DFT results

At the r²SCAN level, CeLi2In in P4/mmm shows a cell volume per atom of 21.0 Å3/atom.
According to r²SCAN, Ca2Au2Ag3 in C2/m has a cell volume per atom of 21.8 Å3/atom.
At the GGA-PBEsol level, MoMnAs in P4/nmm ([100] axis strained uniaxially by +3%) shows a cell volume per atom of 15.1 Å3/atom.
At the r²SCAN level, Ag12Bi3Sn in P4/mmm shows a formation energy of 0.09 eV/atom.
At the r²SCAN level, CdI2-type SiS2 (external pressure of 4 GPa) shows a hole conductivity effective mass (directional harmonic mean) of 0.542 m0.
At the PET-MAD-S 1.6 (machine-learned potential) level, ordered HfTe0.25Se0.75 in Cc (Cc atomic arrangement with 38% mixed pairs) shows a cell volume per atom of 20.4 Å3/atom.
At the DFT-LDA level, CdZn4O5 in Immm (+3% uniaxial strain along [010]) shows a calculated band-gap energy of 0.53 eV.
At the r²SCAN level, Sc4TiCd5 in P4/mmm shows a cell volume per atom of 21.2 Å3/atom.